Computed values

| Compound | Symmetry | Case | Method | Remark | Result |
|---|---|---|---|---|---|
| diamond cubic Si | - | In_Si-N_Si associate | hybrid DFT (HSE06) | - | complex binding energy (isolated defects minus complex) for p-type limit, EF = Ev 1.62 eV; complex binding energy (isolated defects minus complex) for EF = Ev + Eg/2 1.65 eV; complex binding energy (isolated defects minus complex) for n-type limit, EF = Ec 0.86 eV; complex binding energy (isolated defects minus complex) for neutral pair from neutral constituents 2.09 eV |
| zinc-blende GaAs | F-43m | As on Ga's site next to B on Ga's site | DFT (r2SCAN) | - | complex binding energy (isolated defects minus complex) for (As_Ga-B_Ga)^{+2} from As_Ga^{+2} + B_Ga^{0} 0.01 eV; complex binding energy (isolated defects minus complex) for (As_Ga-B_Ga)^{+1} from As_Ga^{+1} + B_Ga^{0} 0.10 eV; complex binding energy (isolated defects minus complex) for (As_Ga-B_Ga)^{0} from As_Ga^{0} + B_Ga^{0} 0.16 eV |
| 4H-SiC | P63mc, no. 186 | Si_C-Ti_Si associate | hybrid DFT (HSE06) | - | complex binding energy (isolated defects minus complex) for (Si_C-Ti_Si)^{+3} from Si_C^{+1} + Ti_Si^{0} + 2 h⁺ 1.31 eV; complex binding energy (isolated defects minus complex) for (Si_C-Ti_Si)^{+1} from Si_C^{+1} + Ti_Si^{0} 0.77 eV; complex binding energy (isolated defects minus complex) for (Si_C-Ti_Si)^{0} from Si_C^{0} + Ti_Si^{0} 0.38 eV; complex binding energy (isolated defects minus complex) for (Si_C-Ti_Si)^{-1} from Si_C^{0} + Ti_Si^{-1} 0.47 eV |
| anatase TiO2 | - | Mg_Ti-Nb_Ti associate | DFT (r2SCAN) | the host may rearrange around Mg_Ti–Nb_Ti(+1) | complex binding energy (isolated defects minus complex) for (Mg_Ti-Nb_Ti)^{+1} from Mg_Ti^{0} + Nb_Ti^{+1} 0.16 eV |
| CaF2 | Fm-3m | Y on Ca's site next to a vacancy of Ca | hybrid DFT (HSE06) | the host may rearrange around Y_Ca(-1) | complex binding energy (isolated defects minus complex) for n-type limit, EF = Ec -0.24 eV |
| wurtzite ZnO | P63mc | Al on Zn's site next to Li on Zn's site | hybrid DFT (HSE06) | a level of Li_Zn(0) may be missing; Li_Zn probably holds its hole too weakly here | complex binding energy (isolated defects minus complex) for p-type limit, EF = Ev 0.42 eV; complex binding energy (isolated defects minus complex) for neutral pair from neutral constituents 2.95 eV |
| sapphire (Al2O3) | - | Mg_Al-Cu_i associate | DFT (r2SCAN) | the host may rearrange around Mg_Al–Cu_i(-2); Mg_Al–Cu_i can rearrange into a lower defect; the host may rearrange around Cu_i(-1) | complex binding energy (isolated defects minus complex) for (Mg_Al-Cu_i)^{-2} from Mg_Al^{-1} + Cu_i^{-1} -0.09 eV |
| ordered Hf0.5Zr0.5O2 | Pc, no. 7 | Al_Zr-Y_Zr associate, ordered arrangement of the alloy atoms | PBE0 | - | complex binding energy (isolated defects minus complex) for (Al_Zr-Y_Zr)^{0} from Al_Zr^{0} + Y_Zr^{0} 1.28 eV; complex binding energy (isolated defects minus complex) for (Al_Zr-Y_Zr)^{-2} from Al_Zr^{-1} + Y_Zr^{-1} -0.04 eV |
| Ge-I | - | C_Ge-N_Ge associate | hybrid DFT (HSE06) | - | complex binding energy (isolated defects minus complex) for p-type limit, EF = Ev 0.12 eV; complex binding energy (isolated defects minus complex) for EF = Ev + Eg/2 0.44 eV; complex binding energy (isolated defects minus complex) for n-type limit, EF = Ec 0.82 eV; complex binding energy (isolated defects minus complex) for neutral pair from neutral constituents 0.42 eV |
| β-Si3N4 | P63/m | P on Si's site next to P on Si's site | hybrid DFT (HSE06) | P_Si–P_Si(-6) may not be converged; some electrons of P_Si–P_Si(-6) may be the host's own; some electrons of P_Si(-3) may be the host's own | complex binding energy (isolated defects minus complex) for n-type limit, EF = Ec -1.69 eV |
| monoclinic Ga2O3 | - | Ti_Ga-Zn_Ga associate | hybrid DFT (HSE06) | - | complex binding energy (isolated defects minus complex) for Fermi level at the host's own trapped hole's level -0.12 eV; complex binding energy (isolated defects minus complex) for EF = Ev + Eg/2 0.62 eV; complex binding energy (isolated defects minus complex) for n-type limit, EF = Ec 0.06 eV; complex binding energy (isolated defects minus complex) for neutral pair from neutral constituents 3.16 eV |
| ZnGaInO4 | P2/m, no. 10 | Li_Zn-V_Zn associate, ordered arrangement of the alloy atoms | hybrid DFT (HSE06) | the host may rearrange around Li_Zn–v_Zn(0); the host may rearrange around v_Zn(0) | complex binding energy (isolated defects minus complex) for neutral pair from neutral constituents 1.38 eV |
| zinc blende GaSb | F-43m, no. 216 | Be_Ga-V_Ga associate | hybrid DFT (HSE06) | - | complex binding energy (isolated defects minus complex) for EF = Ev + Eg/2 -0.37 eV; complex binding energy (isolated defects minus complex) for n-type limit, EF = Ec -0.73 eV |
| α-quartz SiO2 | P3221 | C on O's site next to F on O's site | hybrid DFT (HSE06) | the host may rearrange around C_O–F_O(+3); C_O–F_O(+3) may not be converged | complex binding energy (isolated defects minus complex) for (C_O-F_O)^{+3} from C_O^{+2} + F_O^{+1} -1.23 eV |
| m-HfO2 | - | W_Hf-O_i associate | PBE0 | the host may rearrange around W_Hf–O_i(-3) | complex binding energy (isolated defects minus complex) for (W_Hf-O_i)^{-3} from W_Hf^{-1} + O_i^{-2} 0.01 eV |
| wurtzite AlN | P63mc, no. 186 | Ca_Al-Sc_Al associate | hybrid DFT (HSE06) | - | complex binding energy (isolated defects minus complex) for (Ca_Al-Sc_Al)^{+1} from Ca_Al^{+1} + Sc_Al^{0} -0.02 eV; complex binding energy (isolated defects minus complex) for (Ca_Al-Sc_Al)^{0} from Ca_Al^{0} + Sc_Al^{0} -0.02 eV; complex binding energy (isolated defects minus complex) for (Ca_Al-Sc_Al)^{-1} from Ca_Al^{-1} + Sc_Al^{0} 0.00 eV |